Calculated properties

Mo(110)-(2×1)-O (0.5 ML, threefold hollow sites), full inhibitor layer of (dimethylamino)trimethylsilane (bound by SiMe3(NMe2) → SiC3H9* + C2H6N*), 1.82 nm² supercell, coverage of 1.1 molecules/nm² | r2SCAN+rVV10 (remark: sensitive to the site) | maximum opening diameter after the weakest-bound molecule is lost 8.4 Å | fraction of the surface shadowed by the molecules' van der Waals spheres 0.60 | largest opening diameter 3.1 Å | mean height of the topmost atoms of the molecules above the surface 3.8 Å
a-HfO2 with a surface OH coverage of 6.7 per nm², full inhibitor layer of pentanenitrile (bound by BuCN + H* → C5H10N*), 1.19 nm² supercell, coverage of 3.3 molecules/nm² | r2SCAN+rVV10 (remark: one patch of a glass that a learned potential made; this layer may not form) | maximum opening diameter after the weakest-bound molecule is lost 3.9 Å | fraction of the surface shadowed by the molecules' van der Waals spheres 0.91 | largest opening diameter 2.2 Å | mean height of the topmost atoms of the molecules above the surface 4.5 Å
amorphous Si3N4 film surface with NH2 and NH site densities of 4.3 and 4.3 nm⁻², respectively, full inhibitor layer of ethanethiol (bound by EtSH + NH2* → C2H5S* + NH3), 1.16 nm² supercell, coverage of 3.4 molecules/nm² | r2SCAN+rVV10 (remark: one patch of a glass that a learned potential made; the slab has a lower form; this layer may not form) | maximum opening diameter after the weakest-bound molecule is lost 4.9 Å | fraction of the surface shadowed by the molecules' van der Waals spheres 0.76 | largest opening diameter 2.5 Å | mean height of the topmost atoms of the molecules above the surface 2.5 Å
clean Cu(111), full inhibitor layer of trimethoxy(propyl)silane (bound by Si(nPr)(OMe)3 → SiC6H15O3* + ½ H2), 1.48 nm² supercell, coverage of 2.0 molecules/nm² | r2SCAN+rVV10 (remark: the full layer is bonded otherwise than a lone molecule; the full layer is unfavourable at 200 °C and 100 Pa; this layer may not form) | maximum opening diameter after the weakest-bound molecule is lost 4.8 Å | fraction of the surface shadowed by the molecules' van der Waals spheres 0.94 | largest opening diameter 1.5 Å | mean height of the topmost atoms of the molecules above the surface 6.2 Å
TiN (100), bare, full inhibitor layer of butyltrihydroxysilane (bound by Si(nBu)(OH)3 → SiC4H11O3* + ½ H2), 1.78 nm² supercell, coverage of 5.6 molecules/nm² | r2SCAN+rVV10 (remark: its electronic state is in doubt) | maximum opening diameter after the weakest-bound molecule is lost 1.0 Å | fraction of the surface shadowed by the molecules' van der Waals spheres 1 | largest opening diameter 0.0 Å | mean height of the topmost atoms of the molecules above the surface 8.9 Å
clean TiSi2(001) with the C54 structure, full inhibitor layer of aniline (bound by aniline → C6H6N* + H*), 1.57 nm² supercell, coverage of 4.5 molecules/nm² | r2SCAN+rVV10 (remark: the full layer is bonded otherwise than a lone molecule; the slab has a lower form) | maximum opening diameter after the weakest-bound molecule is lost 1.4 Å | fraction of the surface shadowed by the molecules' van der Waals spheres 0.98 | largest opening diameter 0.5 Å | mean height of the topmost atoms of the molecules above the surface 6.7 Å
amorphous Al2O3 with 7.2 OH per nm², full inhibitor layer of 1,2,4-triazole (bound by triazole + OH* → C2H2N3* + H2O), 1.11 nm² cell, 2.7 molecules per nm² | r2SCAN+rVV10 (remark: another form might fill its gaps; one patch of a glass that a learned potential made; sensitive to the site; some protons have moved; the slab has a lower form) | maximum opening diameter after the weakest-bound molecule is lost 6.7 Å | fraction of the surface shadowed by the molecules' van der Waals spheres 0.54 | largest opening diameter 5.4 Å | mean height of the topmost atoms of the molecules above the surface 2.0 Å
clean Ru(0001), full inhibitor layer of butanethiol (bound by BuSH → C4H9S* + ½ H2), 1.57 nm² supercell, coverage of 5.7 molecules/nm² | r2SCAN+rVV10 | maximum opening diameter after the weakest-bound molecule is lost 2.3 Å | fraction of the surface shadowed by the molecules' van der Waals spheres 0.99 | largest opening diameter 0.2 Å | mean height of the topmost atoms of the molecules above the surface 7.7 Å